Computed values

| Compound | Space group | System | Method | Remark | Ballistic conductance per unit width for a Fermi level shift of -0.2 eV [G₀/nm] | Ballistic conductance per unit width for a Fermi level shift of -0.1 eV [G₀/nm] | Ballistic conductance per unit width for a Fermi level shift of +0.1 eV [G₀/nm] | Ballistic conductance per unit width for a Fermi level shift of +0.2 eV [G₀/nm] |
|---|---|---|---|---|---|---|---|---|
| titanium(III) nitride | Fm3̄m | freestanding 1.83-nm-thick (111)-oriented thin film, 15 atomic layers, both faces Ti-terminated, 300 K, current along [10-1] | RPBE on rescaled r2SCAN geometries | not checked against measurements | 14.1 | 14.5 | 16.0 | 16.7 |